Calculated properties

a-InGaZnO4, O atom (neighbours Ga at 1.83 Å (which has 4 O), Ga at 1.92 Å (4 O), In at 2.28 Å (4 O); 2.8 Å from the defect) at an O vacancy (charge 0; the missing O was bonded to 2 In and 2 Ga; nearest metals In at 1.6 Å, Ga at 2.0 Å, Ga at 2.4 Å, In at 2.6 Å and Zn at 2.9 Å), broadened by 1 eV, energy scale aligned to the experimental peak of ZnO; r²SCAN with half a core hole (remark: not checked against measurements; a learned potential made the glass); oxygen K-edge photoabsorption cross section at peak 1 of 3 0.77 Mb; σ_peak (O K-edge, 2nd of 3 peaks) 0.91 Mb; O K-edge absorption cross section at the 3rd of 3 peaks 0.79 Mb